DFT (LDA) predicts that Li2RhGa (F-43m) has a density of states within about 0.2 eV of the Fermi level of 0.319 states/eV per atom and a mean Fermi velocity of 7.937 10⁵ m/s.
DFT-PBEsol gives CrB-type CaSi a density of states within about 0.2 eV of the Fermi level of 0.464 states/eV per atom, a Drude plasma energy (mean over directions) of 3.034 eV and a resistivity times mean free path, ρλ (mean over directions) of 24.00 10⁻¹⁶ Ω m².
DFT-PBE gives TaC (P-6m2) (on the lattice of WC) a density of states within about 0.2 eV of the Fermi level of 0.711 states/eV per atom and a mean Fermi velocity of 4.176 10⁵ m/s.
DFT-PBEsol predicts that L12 TiPd3 (Pm-3m) (on the lattice of TiZn3) (remark: doubtful) has a density of states within about 0.2 eV of the Fermi level of 0.317 states/eV per atom.
DFT (LDA) predicts that fcc Re has a density of states within about 0.2 eV of the Fermi level of 0.841 states/eV per atom and a mean Fermi velocity of 7.562 10⁵ m/s.
DFT-r2SCAN gives AgLi (I41/amd) (on the lattice of AgAl) a density of states within about 0.2 eV of the Fermi level of 0.317 states/eV per atom and a mean Fermi velocity of 9.097 10⁵ m/s.
DFT (LDA) gives TiAl2 (Cmcm) a density of states within about 0.2 eV of the Fermi level of 0.708 states/eV per atom.
WC predicts that CsCl-type ScCu has a density of states within about 0.2 eV of the Fermi level of 0.682 states/eV per atom and a mean Fermi velocity of 4.797 10⁵ m/s.
DFT-PBE predicts that D022 TiAl3 has a density of states within about 0.2 eV of the Fermi level of 0.436 states/eV per atom and a mean Fermi velocity of 4.607 10⁵ m/s.
DFT-PBE predicts that SnGe4Pb (I-4m2) has a density of states within about 0.2 eV of the Fermi level of 0.125 states/eV per atom.
DFT-PBE gives AgIn (P3m1) (remark: doubtful) a density of states within about 0.2 eV of the Fermi level of 0.327 states/eV per atom and a mean Fermi velocity of 10.64 10⁵ m/s.
DFT-r2SCAN predicts that GeO2 (Fm-3m) (remark: doubtful) has a density of states within about 0.2 eV of the Fermi level of 0.013 states/eV per atom.
DFT-r2SCAN predicts that Ti2CS MAX phase (at 2.5 GPa) has a density of states within about 0.2 eV of the Fermi level of 0.252 states/eV per atom.
DFT-PBE predicts that D03 Cu3Sn has a density of states within about 0.2 eV of the Fermi level of 0.220 states/eV per atom and a mean Fermi velocity of 12.11 10⁵ m/s.
DFT (LDA) gives D022 VAl3 (-0.8% uniaxial strain along [110]) (remark: doubtful) a density of states within about 0.2 eV of the Fermi level of 0.210 states/eV per atom.
DFT-r2SCAN gives RuNi (P4/mmm) a density of states within about 0.2 eV of the Fermi level of 1.222 states/eV per atom, a Drude plasma energy (mean over directions) of 7.638 eV, a Drude plasma energy (in the basal plane) of 7.769 eV, a Drude plasma energy (along c) of 7.369 eV, a resistivity times mean free path, ρλ (mean over directions) of 4.471 10⁻¹⁶ Ω m² and a resistivity times mean free path, ρλ (in the basal plane) of 4.469 10⁻¹⁶ Ω m².